Computed values

Crystal; System; Method; Remark; Result
interstitial H in the near-interface region of the Al2O3/In-terminated InAs(001) system; 7.1 Å into the InAs from interface 1, the upper cation-terminated (001) face of InAs against Al2O3, bonded to 1 As at charge +1, bonded to 1 In at charge -1; r2SCAN meta-GGA; "one site in one model; one charge is only metastable; the same calculation in HSE06 missed its lab check"; Et − Ev (+1/0), InAs 1.09 eV
near-interface In_As in the HfO2/In-terminated InAs(001) system; 5.0 Å into the InAs from interface 2, the lower cation-terminated (001) face of InAs against HfO2, at a site bonded to 4 In; HSE06 hybrid DFT; "one site in one model; one charge is only metastable; includes a wider rearrangement of the stack; its depth differs with its charge; this method missed its lab check"; "Et − Ev (+4/+1), InAs -0.06 eV; EC − Et (+4/+1, InAs) 0.30 eV; (+4/+1) charge transition level above the VBM of amorphous HfO2 2.04 eV; EC − Et (+4/+1, a-HfO2) 3.51 eV"